Formula	Space group	System	Functional	Remark	Result
GaN	-	N on the Ga site, charge -1, spin 1/2, about Cs symmetry, nucleus: N with 1 N at 1.46 Å and 3 Ga at 1.98 to 2.14 Å, 1.46 Å from the atom with the most spin, mean of 2 alike	DD-PBE0 on HSE06 geometries	-	isotropic part of the nitrogen-14 hyperfine tensor -1.38 MHz; b(¹⁴N) in A∥ = a + 2b 3.37 MHz; quadrupolar coupling constant CQ for nitrogen-14 3.54 MHz; ∫(ρ↑ − ρ↓) dV over the atom's Voronoi cell 0.059 electrons
β-Si₃N₄	-	O interstitial defect adjacent to Ge replacing Si, charge -1, spin 1/2, about C1 symmetry, nucleus: N with 3 Si at 1.74 to 1.75 Å, 2.54 Å from the atom with the most spin	PBEsol on HSE06 geometries	this charge is never the stable one	isotropic part of the nitrogen-14 hyperfine tensor 4.23 MHz; b(¹⁴N) in A∥ = a + 2b 3.77 MHz; quadrupolar coupling constant CQ for nitrogen-14 -2.11 MHz; ∫(ρ↑ − ρ↓) dV over the atom's Voronoi cell 0.067 electrons
Si₂N₂O	Cmc2₁	C replacing N, charge 0, spin 1/2, about C1 symmetry, nucleus: N with 3 Si at 1.72 to 1.73 Å, 2.82 Å from the atom with the most spin	HSE06 hybrid DFT	-	isotropic part of the nitrogen-14 hyperfine tensor 7.15 MHz; b(¹⁴N) in A∥ = a + 2b 1.61 MHz; quadrupolar coupling constant CQ for nitrogen-14 -2.17 MHz; asymmetry parameter η 0.09; ∫(ρ↑ − ρ↓) dV over the atom's Voronoi cell 0.030 electrons; integrated s spin density inside the atomic PAW sphere 0.003 electrons
wurtzite AlN	P63mc	B on Al's site, charge +1, spin 1/2, about Cs symmetry, nucleus: N with 1 B at 1.53 Å and 3 Al at 1.96 to 1.98 Å, 3.21 Å from the atom with the most spin, mean of 2 alike	HSE06 hybrid DFT	-	isotropic part of the nitrogen-14 hyperfine tensor 1.04 MHz; b(¹⁴N) in A∥ = a + 2b 0.98 MHz; quadrupolar coupling constant CQ for nitrogen-14 -1.27 MHz; asymmetry parameter η 0.79; ∫(ρ↑ − ρ↓) dV over the atom's Voronoi cell 0.015 electrons; integrated s spin density inside the atomic PAW sphere 0.001 electrons